First-principles data

crystal & symmetry & system & theory & result & experiment \\
\hline
SrMg6Al2 & P4/mmm, no. 123 & - & PET-OMat-S (machine-learned potential) & lowest optical phonon frequency at Γ (imaginary shown as negative) 96.84 cm-1 & - \\
VIr2Zn & P4/mmm, no. 123 & - & GGA-PBEsol & lowest optical phonon frequency at Γ (imaginary shown as negative) 88.30 cm-1 & - \\
CsCuC2 & P4/mmm & - & HSE & lowest optical phonon frequency at Γ (imaginary shown as negative) 32.35 cm-1 & - \\
MnAu5 & P-62m, no. 189 & pressurized to 6 GPa & GGA-PBEsol & lowest optical phonon frequency at Γ (imaginary shown as negative) 58.89 cm-1 & - \\
CdS & P42/mnm, no. 136 & - & r²SCAN & lowest optical phonon frequency at Γ (imaginary shown as negative) 16.90 cm-1; ε∞ (isotropic average) 5.163; n∞ (orientational average) 2.272 & CdS (P63mc): electronic permittivity 5.24; CdS (phase not stated): refractive index 2.5 (average index, visible) \\
Ni8Sn & I4/mmm, no. 139 & (001) biaxial strain, ε = +1.5% & GGA-PBEsol & lowest optical phonon frequency at Γ (imaginary shown as negative) 133.5 cm-1 & - \\
GaSeCl & P21/m, no. 11 & - & r2SCAN+D3(BJ) & lowest optical phonon frequency at Γ (imaginary shown as negative) 59.48 cm-1 & - \\
HfO2 & Pca21 & - & GGA-PBEsol & lowest optical phonon frequency at Γ (imaginary shown as negative) 120.0 cm-1; lattice thermal conductivity at room temperature, averaged over x, y and z 11.40 W m⁻¹ K⁻¹; Tr(κL)/3 at room temperature with zero isotopic mass variance 11.44 W m⁻¹ K⁻¹ & HfO2 (monoclinic, P21/c): thermal conductivity 1.14 W/(m K) \\